Simulation summary

Q: What does r2SCAN give for silicon at the Σ5 (310)[001] symmetric tilt grain boundary in fcc iridium (substituting on the most open Ir site, one solute atom per 0.94 nm²) (remark: this method missed its lab check)?
A: The impurity segregation energy with respect to the substitutional position in bulk Ir (negative = attractive) is -0.06 eV.